Simulation summary

Crystal & System & Theory & Remark & Result \\
\hline
3C-SiC (F-43m) with Tl on 3.12% of the C sites (1.5×10²¹ cm⁻³) & periodic array of neutral dopants, at the undoped r2SCAN lattice, no spin-orbit coupling & TASK on r²SCAN geometries & not checked against measurements & calculated first moment of the lowest minority-spin in-gap impurity band above the VBM 1.76 eV; calculated lower band edge of the lowest impurity band in the minority-spin channel inside the gap, above the valence-band top 1.62 eV; calculated top of the lowest minority-spin impurity band in the gap above the valence band edge 2.12 eV; filling of the lowest minority-spin dopant-induced band in the energy gap 98 %; Tl character of the lowest minority spin in-gap impurity band 30 %; lowest minority-spin in-gap IB weight on Tl's neighbors 25 % \\
heavily manganese-doped 3C-SiC (F-43m, doping concentration 1.5×10²¹ cm⁻³, 3.12% C-site substitution) & neutral dopant array, unrelaxed cell (undoped r2SCAN lattice), site symmetry m, SOC off & r2SCAN & not checked against measurements; another form is close in energy, and other methods may prefer it; the valence band edge is ill-defined & calculated first moment of the lowest minority-spin in-gap impurity band above the VBM 0.23 eV; calculated lower band edge of the lowest impurity band in the minority-spin channel inside the gap, above the valence-band top 0.03 eV; calculated top of the lowest minority-spin impurity band in the gap above the valence band edge 0.41 eV; filling of the lowest minority-spin dopant-induced band in the energy gap 100 %; Mn character of the lowest minority spin in-gap impurity band 51 %; lowest minority-spin in-gap IB weight on Mn's neighbors 15 % \\